Computed values

With HSE06 on r2SCAN geometries, we obtain for a Ga atom (bonded to 4 O; 3.08 Å from the defect) at interstitial H (charge +1; as a hydroxyl; nearest metals Ga at 2.4 Å, Zn at 2.4 Å, Zn at 2.5 Å, Zn at 2.8 Å and Ga at 2.9 Å) in am-InGaZnO4 (remark: such values missed their lab check; a learned potential made the glass) a quadrupole coupling C_Q of ⁷¹Ga of 17.9 MHz.